With HSE06 hybrid DFT, we obtain for a neutral Sb-on-Ga antisite (4-fold site) in Sr2Pt4Ga3Sb [P-4m2] (30-atom cell, from the pure elements) (remark: doubtful: it includes the strain energy of another functional's geometry) a defect formation energy of 0.56 eV. With WC, we obtain for the point defect v_Se^{0} in a sheet of Hf3Se2 (Hf-rich limit, 20-atom supercell) (remark: doubtful: it includes the strain energy of another functional's geometry) a defect formation energy of 1.53 eV. With DFT-LDA, we obtain for the point defect v_Ag^{0} in AgAt [F-43m] (At-rich limit, 32-atom supercell) (remark: doubtful: it includes the strain energy of another functional's geometry) a defect formation energy of 0.32 eV. With DFT-LDA, we obtain for a neutral Ge interstitial in SnGeSi4N8 [I-4] (28-atom cell, from the pure elements) (remark: doubtful: it includes the strain energy of another functional's geometry) a defect formation energy of 6.44 eV. With r2SCAN meta-GGA, we obtain for the point defect Cu_i^{0} in LiSc2BiO6 [R3] (40-atom supercell, referenced to the pure elements) a defect formation energy of 0.32 eV. With r2SCAN meta-GGA, we obtain for the point defect Ag_Cu^{0} in L12 AgCu3 [Pm-3m] (Ag-rich limit, 32-atom supercell) a defect formation energy of 0.36 eV. With r2SCAN meta-GGA, we obtain for the point defect O_i^{0} in MgMo2Si2 [P4/mbm] (30-atom supercell, referenced to the pure elements) a defect formation energy of -1.10 eV. With r²SCAN-L, we obtain for the point defect v_Au^{0} in LaPdAuAg [R3m] (32-atom supercell, referenced to the pure elements) (remark: doubtful: it includes the strain energy of another functional's geometry) a defect formation energy of 1.22 eV. With HSE06 hybrid DFT, we obtain for the point defect v_Na^{0} in NaFeAlH6 [P312] (72-atom supercell, referenced to the pure elements) (remark: doubtful: it includes the strain energy of another functional's geometry) a defect formation energy of 3.18 eV. Calculations on the point defect Ir_Pt^{0} in LaIr3Pt2 [P6/mmm] (36-atom supercell, referenced to the pure elements) with TM (remark: doubtful: it includes the strain energy of another functional's geometry) yield a defect formation energy of 0.73 eV. With r2SCAN meta-GGA, we obtain for the point defect v_Pb^{0} (site 4 of 4) in Pb4SnSeTe4 [I4mm] (30-atom supercell, referenced to the pure elements) a defect formation energy of 1.96 eV. Calculations on the point defect v_P^{0} (site 4 of 6) in InGa4BP6 [P1] (24-atom supercell, referenced to the pure elements) with HSE06 hybrid DFT (remark: doubtful: it includes the strain energy of another functional's geometry) yield a defect formation energy of 2.83 eV. Calculations on a neutral W-on-Ti antisite in TiNbWN3 [P-6] (36-atom cell, from the pure elements) with r2SCAN meta-GGA yield a defect formation energy of 3.17 eV. With r2SCAN meta-GGA, we obtain for a neutral Mo vacancy (6-fold site) in Mo10Si5P [C2] (32-atom cell, from the pure elements) a defect formation energy of 1.12 eV. With r2SCAN meta-GGA, we obtain for a neutral P vacancy (site 2 of 3) in Ga3Al3P5As [P2] (24-atom cell, from the pure elements) a defect formation energy of 4.11 eV. Calculations on the point defect v_Na^{0} (site 2 of 2) in Na2InBiI6 [R3] (40-atom supercell, referenced to the pure elements) with TM (remark: doubtful: it includes the strain energy of another functional's geometry) yield a defect formation energy of 2.69 eV. With WC, we obtain for the point defect v_Te^{0} (site 2 of 2) in Ge4SeTe3 [Pm] (32-atom supercell, referenced to the pure elements) (remark: doubtful: it includes the strain energy of another functional's geometry) a defect formation energy of 2.74 eV. With r2SCAN meta-GGA, we obtain for a neutral Au interstitial in RbK3Au2P2 [Pm] (32-atom cell, from the pure elements) (remark: doubtful) a defect formation energy of 1.56 eV. With MS2, we obtain for the point defect v_Ca^{0} in Ca2RhPd3Ge4 [P-4m2] (40-atom supercell, referenced to the pure elements) (remark: doubtful: it includes the strain energy of another functional's geometry) a defect formation energy of 3.34 eV. With SevenNet-l3i5 (machine-learned potential), we obtain for the point defect H_i^{0} in Fe9PtPdNi [Amm2] (24-atom supercell, referenced to the pure elements) a defect formation energy of 0.12 eV. With vdW-DF2, we obtain for a neutral Sn vacancy (site 1 of 3) in Sn3GeSi6 [Cm] (30-atom cell, from the pure elements) (remark: doubtful: it includes the strain energy of another functional's geometry) a defect formation energy of 1.62 eV. With HSE06 hybrid DFT, we obtain for the point defect v_Pt^{0} in RhPt [P4/nmm] (Rh-rich limit, 32-atom supercell) (remark: doubtful: it includes the strain energy of another functional's geometry) a defect formation energy of 1.45 eV. With r2SCAN meta-GGA, we obtain for the point defect v_Al^{0} (4-fold site) in Ga5Al2N5P2 [P1] (28-atom supercell, referenced to the pure elements) a defect formation energy of 4.79 eV. With r²SCAN+SOC, we obtain for the point defect v_Ba^{0} in BaAg2Sn3 [P6/mmm] (36-atom supercell, referenced to the pure elements) (remark: doubtful) a defect formation energy of 2.74 eV. With r2SCAN meta-GGA, we obtain for the point defect v_Na^{0} (site 2 of 2) in Na2ScAgF6 [R3] (30-atom supercell, referenced to the pure elements) a defect formation energy of 4.86 eV. With HSE06 hybrid DFT, we obtain for a neutral Se vacancy in a sheet of ScSeCl (36-atom cell, from the pure elements) (remark: doubtful: it includes the strain energy of another functional's geometry) a defect formation energy of 4.38 eV. With GGA-PBEsol, we obtain for the point defect N_i^{0} in Y4ZnN3 [P63/mmc] (48-atom supercell, referenced to the pure elements) a defect formation energy of -1.14 eV. With HSE06 hybrid DFT, we obtain for the point defect v_Pd^{0} (8-fold site) in MgTi2Pd4Zn [R-3m] (32-atom supercell, referenced to the pure elements) (remark: doubtful: it includes the strain energy of another functional's geometry) a defect formation energy of 2.05 eV. Calculations on the point defect v_Ti^{0} in TiMoAl6 [P4/mmm] (32-atom supercell, referenced to the pure elements) with r²SCAN-L (remark: doubtful: it includes the strain energy of another functional's geometry) yield a defect formation energy of 2.85 eV. Calculations on the point defect v_Y^{0} (site 1 of 2) in YAgAl [P-6m2] (36-atom supercell, referenced to the pure elements) with GGA-PBEsol (remark: doubtful: a label or description may not fit the structure that was computed) yield a defect formation energy of 3.01 eV. Calculations on the point defect v_Zr^{0} in Hf3ZrP4 [P3m1] (32-atom supercell, referenced to the pure elements) with GGA-PBEsol yield a defect formation energy of 4.19 eV. With GGA-PBEsol, we obtain for the point defect Al_As^{0} (site 5 of 6) in Ga2AlAs3 [P3m1] (36-atom supercell, referenced to the pure elements) (remark: doubtful) a defect formation energy of 2.44 eV.